| formula | system | method | remark | initial-state Ga 1s binding-energy shift (relative to its element's mean in the defect-free film) [eV] | initial-state Ga 1s binding-energy shift (relative to the same atom without the defect) [eV] |
|---|---|---|---|---|---|
| InGaZnO4 (amorphous) | Ga atom (bonded to 4 O; 3.90 Å from the defect) at interstitial H (charge -1; as a hydroxyl; nearest metals Zn at 2.6 Å, Zn at 2.7 Å, In at 2.7 Å, In at 2.9 Å and Zn at 3.4 Å) | r²SCAN | not checked against measurements; a learned potential made the glass; it may ionize in a larger cell; metals trap two of the electrons, and in HSE06 such forms are almost never as stable as charge +1; without the cell's charged background, about 0.2 eV higher per unit of positive charge; with the core hole its sign may differ | -0.04 | 0.07 |